When a (001) slab of rutile tungsten dioxide (P4$_{2}$/mnm) (5.3 Å film) is calculated with GGA-PBEsol, the mean density of states in a window of roughly ±0.2 eV centred on E$_{F}$ is 0.170 states/eV per atom.